GGA-PBE gives the barium aluminum silicide BaAl4Si3 (space group #123) a density of states N(E) averaged over approximately E_F ± 0.2 eV of 0.388 states/eV per atom. GGA-PBE gives Ta2RuNiSi2 (space group R-3m) (remark: doubtful) a density of states N(E) averaged over approximately E_F ± 0.2 eV of 0.234 states/eV per atom. LAK predicts that W3MoCrN5 (space group P3m1) has a density of states N(E) averaged over approximately E_F ± 0.2 eV of 0.465 states/eV per atom and an electron spin polarization in an energy window around E_F of 20.51 %. rVV10 predicts that the tantalum tungsten sulfide TaWS4 (space group #187) has a density of states N(E) averaged over approximately E_F ± 0.2 eV of 0.409 states/eV per atom, a modulus of rigidity (Hill average) of 31.74 GPa, a VRH-averaged elastic modulus E of 80.54 GPa, an elastic stiffness constant C11 of 202.3 GPa, an elastic stiffness constant C12 of 60.23 GPa and an elastic stiffness constant C13 of 11.16 GPa. GGA-PBE gives NbSi2C3 (space group Imm2) a density of states N(E) averaged over approximately E_F ± 0.2 eV of 0.415 states/eV per atom. MS2 predicts that MoPt2-type VNi2 has a density of states N(E) averaged over approximately E_F ± 0.2 eV of 0.836 states/eV per atom and a ⟨v_F⟩ of 3.534 10⁵ m/s. revPBE gives Nb6InPb (space group Pm-3) a density of states N(E) averaged over approximately E_F ± 0.2 eV of 1.508 states/eV per atom. GGA-PBEsol predicts that an isolated sheet of hafnium tantalum selenide HfTaSe4 (uniaxially strained in-plane by +2%, normal to a shortest lattice vector) has a density of states N(E) averaged over approximately E_F ± 0.2 eV of 0.380 states/eV per atom. r2SCAN+rVV10 predicts that the tantalum phosphide TaP (space group #194) has a density of states N(E) averaged over approximately E_F ± 0.2 eV of 0.351 states/eV per atom and a ⟨v_F⟩ of 3.958 10⁵ m/s. GGA-PBE predicts that cubic PbVO3 (space group #221) has a density of states N(E) averaged over approximately E_F ± 0.2 eV of 0.383 states/eV per atom. GGA-PBE gives the Rh-Pt-Cu compound RhPtCu6 (space group #187) (biaxial ε_∥ = +2%, (10-10) plane) a density of states N(E) averaged over approximately E_F ± 0.2 eV of 0.561 states/eV per atom, an E(ε) − E(0) of 5.053 meV/atom and a mean in-plane normal stress in the tension-positive convention of 3.271 GPa. GGA-PBEsol gives the vanadium selenide V3Se4 (space group #12) (biaxial ε_∥ = +1%, (001) plane) a density of states N(E) averaged over approximately E_F ± 0.2 eV of 0.503 states/eV per atom, an electron spin polarization in an energy window around E_F of 15.00 %, a largest local spin magnetic moment μ_spin of 1.657 μB, an E(ε) − E(0) of 1.594 meV/atom and a mean in-plane normal stress in the tension-positive convention of 1.790 GPa. r²SCAN predicts that Pt2BC2 (space group I4/mmm) has a density of states N(E) averaged over approximately E_F ± 0.2 eV of 0.354 states/eV per atom. GGA-PBEsol gives HfTi3Si4 (space group Pm) (+0.5% biaxial strain in the (001) plane) a density of states N(E) averaged over approximately E_F ± 0.2 eV of 0.291 states/eV per atom, an E(ε) − E(0) of 0.585 meV/atom and a mean in-plane normal stress in the tension-positive convention of 1.442 GPa. revTPSS predicts that IrO2 (space group P42/mnm) (-4.5% uniaxial strain along [001]) has a density of states N(E) averaged over approximately E_F ± 0.2 eV of 0.477 states/eV per atom. LDA predicts that the gold nickel oxide AuNiO2 (space group #194) (uniaxial [1-100] strain of +1.5%) has a density of states N(E) averaged over approximately E_F ± 0.2 eV of 0.615 states/eV per atom, an electron spin polarization in an energy window around E_F of 39.51 % and a largest local spin magnetic moment μ_spin of 0.401 μB. LDA predicts that MnHgS2 (space group P-4m2) (remark: not the ground state; doubtful) has a density of states N(E) averaged over approximately E_F ± 0.2 eV of 0.102 states/eV per atom and an electron spin polarization in an energy window around E_F of 15.93 %. r2SCAN+rVV10 predicts that the cobalt palladium nickel germanide CoPd2NiGe4 (space group #6) (+2% biaxial (001) strain at constant perpendicular cell length) has a density of states N(E) averaged over approximately E_F ± 0.2 eV of 0.322 states/eV per atom. GGA-PBEsol gives the La-Pb compound La3Pb (space group #221) a density of states N(E) averaged over approximately E_F ± 0.2 eV of 1.454 states/eV per atom. GGA-PBE gives the scandium cobalt zirconium oxide Sc2CoZrO6 (space group #225) (remark: doubtful) a density of states N(E) averaged over approximately E_F ± 0.2 eV of 0.482 states/eV per atom and an electron spin polarization in an energy window around E_F of 39.49 %. GGA-PBEsol predicts that C1 Hf1 N1 Ta1 (space group #156) has a density of states N(E) averaged over approximately E_F ± 0.2 eV of 0.670 states/eV per atom and a ⟨v_F⟩ of 3.208 10⁵ m/s. GGA-PBEsol gives the zirconium titanium nitride ZrTiN2 (space group #164) (with the lattice vectors of ZrMoN2) a density of states N(E) averaged over approximately E_F ± 0.2 eV of 0.525 states/eV per atom and a ⟨v_F⟩ of 3.844 10⁵ m/s. LAK predicts that the cerium zinc copper oxide CeZnCuO4 (space group #107) (with the lattice vectors of CeCdCuO4) has a density of states N(E) averaged over approximately E_F ± 0.2 eV of 0.139 states/eV per atom. GGA-PBEsol gives L11 CuPt a density of states N(E) averaged over approximately E_F ± 0.2 eV of 0.425 states/eV per atom and a ⟨v_F⟩ of 7.416 10⁵ m/s.